Calculated properties

Crystal & Space group & Method & Result & experiment \\
\hline
Mn23V2O50 & C2/m & r2SCAN+U+rVV10 & D$_{calc}$ 4.56 g/cm^3; energy above the convex hull of competing phases 96 meV per atom & - \\
Ca3Ga2As2S2 & R-3m & r²SCAN & D$_{calc}$ 3.80 g/cm^3; energy above the convex hull of competing phases 1 meV per atom; atomisation energy per atom 4.14 eV per atom & - \\
BiScO4 & P2/c & r2SCAN+rVV10 & D$_{calc}$ 7.04 g/cm^3; energy above the convex hull of competing phases 18 meV per atom; atomisation energy per atom 5.23 eV per atom & - \\
Sc$_2$Th$_3$N$_6$ & No. 12 & r²SCAN & D$_{calc}$ 8.03 g/cm^3; energy above the convex hull of competing phases 351 meV per atom; atomisation energy per atom 6.58 eV per atom & - \\
Mn$_2$O$_2$(TeO$_3$) & No. 2 & r2SCAN+U+rVV10 & D$_{calc}$ 5.04 g/cm^3; energy above the convex hull of competing phases 53 meV per atom & - \\
Na$_2$Ti$_4$O$_9$ & No. 12 & r²SCAN & D$_{calc}$ 3.48 g/cm^3; energy above the convex hull of competing phases 11 meV per atom; atomisation energy per atom 6.17 eV per atom & - \\
Mg$_3$MoO$_6$ & No. 146 & r²SCAN & D$_{calc}$ 4.20 g/cm^3; energy above the convex hull of competing phases 44 meV per atom; atomisation energy per atom 5.42 eV per atom & - \\
Cs$_8$K$_4$La$_4$H$_3$F$_{21}$ & No. 2 & r²SCAN & D$_{calc}$ 3.95 g/cm^3; energy above the convex hull of competing phases 34 meV per atom; atomisation energy per atom 4.39 eV per atom & - \\
LaBi2O4I & P4/mmm & r²SCAN & D$_{calc}$ 7.89 g/cm^3; energy above the convex hull of competing phases -55 meV per atom; atomisation energy per atom 4.69 eV per atom & - \\
orthorhombic BaNb$_2$O$_6$ & No. 20 & r²SCAN & D$_{calc}$ 5.61 g/cm^3; energy above the convex hull of competing phases 7 meV per atom; atomisation energy per atom 6.66 eV per atom & BaNb2O6 (orthorhombic): density 5.44 g/cm³ (298 K) \\
LaNiCu & No. 62 & r²SCAN & D$_{calc}$ 7.77 g/cm^3; energy above the convex hull of competing phases 34 meV per atom; atomisation energy per atom 4.36 eV per atom; DOS at E$_F$ 0.55 per eV per atom & - \\
CsBa$_3$Si$_4$ & No. 59 & r2SCAN+rVV10 & D$_{calc}$ 4.20 g/cm^3; atomisation energy per atom 3.76 eV per atom; DOS at E$_F$ 0.342 per eV per atom & - \\
MgV$_2$N$_3$ & No. 8 & r²SCAN & D$_{calc}$ 5.18 g/cm^3; energy above the convex hull of competing phases 40 meV per atom; atomisation energy per atom 5.45 eV per atom & - \\
K$_2$Ti$_5$N$_7$ & No. 166 & r²SCAN & D$_{calc}$ 4.33 g/cm^3; atomisation energy per atom 5.67 eV per atom; DOS at E$_F$ 0.17 per eV per atom & - \\
ordered W$_{0.5}$Mo$_{0.5}$O$_3$ & No. 14 & r2SCAN+U+rVV10 & D$_{calc}$ 6.36 g/cm^3; energy above the convex hull of competing phases 55 meV per atom & - \\
HfZr$_2$N$_3$ & No. 139 & r2SCAN+rVV10 & D$_{calc}$ 9.42 g/cm^3; energy above the convex hull of competing phases 40 meV per atom; atomisation energy per atom 7.52 eV per atom; DOS at E$_F$ 0.30 per eV per atom & - \\
Y$_2$ScTiGe$_2$ & No. 8 & r²SCAN & D$_{calc}$ 5.18 g/cm^3; energy above the convex hull of competing phases 0 meV per atom; atomisation energy per atom 4.95 eV per atom; DOS at E$_F$ 0.45 per eV per atom & - \\
LiBaYS$_3$ & No. 63 & r²SCAN & D$_{calc}$ 3.84 g/cm^3; energy above the convex hull of competing phases -23 meV per atom; atomisation energy per atom 5.02 eV per atom & - \\
Bi$_4$O$_7$ & No. 2 & r2SCAN+rVV10 & D$_{calc}$ 9.32 g/cm^3; energy above the convex hull of competing phases -9 meV per atom; atomisation energy per atom 4.00 eV per atom & - \\
AlB2-type YB2 & P6/mmm & r2SCAN+rVV10 & D$_{calc}$ 5.06 g/cm^3; atomisation energy per atom 6.30 eV per atom; DOS at E$_F$ 0.285 per eV per atom & density 5.07 g/cm³ (AlB2 type, X-ray density) \\
Zr$_5$N$_7$ & No. 12 & r²SCAN & D$_{calc}$ 6.31 g/cm^3; energy above the convex hull of competing phases 150 meV per atom; atomisation energy per atom 6.77 eV per atom; DOS at E$_F$ 0.26 per eV per atom & - \\
Co5ZnAl4 & P4/mmm & r²SCAN & D$_{calc}$ 6.80 g/cm^3; energy above the convex hull of competing phases 32 meV per atom; atomisation energy per atom 4.36 eV per atom; DOS at E$_F$ 0.26 per eV per atom & - \\
Th$_3$Ni$_{13}$B$_2$ & No. 191 & r²SCAN & D$_{calc}$ 10.47 g/cm^3; energy above the convex hull of competing phases -2 meV per atom; atomisation energy per atom 5.47 eV per atom; DOS at E$_F$ 0.63 per eV per atom & - \\
Fe2Ga & P6222 & r²SCAN & D$_{calc}$ 8.01 g/cm^3; energy above the convex hull of competing phases 38 meV per atom; atomisation energy per atom 4.14 eV per atom; DOS at E$_F$ 0.29 per eV per atom & - \\
NiPtBe2 & Fm-3m & r²SCAN & D$_{calc}$ 11.21 g/cm^3; energy above the convex hull of competing phases -31 meV per atom; atomisation energy per atom 5.13 eV per atom; DOS at E$_F$ 0.36 per eV per atom & - \\
RbY$_4$Ge$_5$ & No. 63 & r²SCAN & D$_{calc}$ 4.88 g/cm^3; atomisation energy per atom 4.46 eV per atom; DOS at E$_F$ 0.503 per eV per atom & - \\
Ba$_3$ZnO$_4$ & No. 167 & r²SCAN & D$_{calc}$ 6.03 g/cm^3; energy above the convex hull of competing phases 27 meV per atom; atomisation energy per atom 4.87 eV per atom & - \\
Li$_6$MgTe$_4$ & No. 63 & r²SCAN & D$_{calc}$ 3.42 g/cm^3; energy above the convex hull of competing phases 24 meV per atom; atomisation energy per atom 2.99 eV per atom & - \\
Na$_5$Ca$_7$Co$_4$N$_{12}$ & No. 5 & r²SCAN & D$_{calc}$ 3.18 g/cm^3; energy above the convex hull of competing phases 57 meV per atom; atomisation energy per atom 3.94 eV per atom; DOS at E$_F$ 0.17 per eV per atom & - \\
chalcopyrite MgSiAs$_2$ & - & r²SCAN & D$_{calc}$ 3.59 g/cm^3; energy above the convex hull of competing phases -21 meV per atom; atomisation energy per atom 3.45 eV per atom & - \\
Al$_5$Zr$_{16}$N$_{12}$ & No. 51 & r²SCAN & D$_{calc}$ 6.35 g/cm^3; atomisation energy per atom 6.59 eV per atom; DOS at E$_F$ 0.343 per eV per atom & - \\
MnBe & Pm-3m & r²SCAN & D$_{calc}$ 5.24 g/cm^3; energy above the convex hull of competing phases 40 meV per atom; atomisation energy per atom 3.65 eV per atom; DOS at E$_F$ 0.31 per eV per atom & - \\